Computed values

Within r2SCAN meta-GGA, La3YO6 (space group No. 6) is found to have an effective hole mass mh* along the direction of largest mass of 8.25 m_e, a hole density-of-states effective mass of 4.25 m_e, an energy separation to the next band at the valence band maximum of 0.34 eV and a smallest energy separation to the next band among states near the valence band maximum of 0.13 eV.